* tantalum(III) nitride [P-6m2], decohesion at a (10-10) layer of interstitial carbon atoms, WC-type structure, 2.95 C per nm² or 1 per 4 primitive cells of the plane, neutral cell, cut between atomic planes 1.70 Å apart, with N outermost on one side and Ta on the other: RPBE on rescaled r2SCAN geometries (remark: not checked against measurements; may be of another magnetic state; the clean faces are a reconstruction, which may need heat to form) change in the relaxed work of separation per C atom (its segregation energy from the crystal to the new surface, negative if it embrittles) -2.28 eV, relative change in the relaxed work of separation (from the pure crystal's) -36.3 %, relaxed work of separation (both faces together) 1.856 J/m²
* AlN [P63mc], cleavage through a sheet of C on N sites in the (10-10) plane, wurtzite structure, 1.62 C per nm² or 1 per 4 primitive cells of the plane, neutral cell, cut between atomic planes 1.79 Å apart, with Al and N outermost on both sides: PBEsol on rescaled r2SCAN geometries (remark: not checked against measurements; may depend on the slab's thickness) change in the relaxed work of separation per C atom (its segregation energy from the crystal to the new surface, negative if it embrittles) -0.75 eV, relative change in the relaxed work of separation (from the pure crystal's) -4.1 %, relaxed work of separation (both faces together) 4.50 J/m²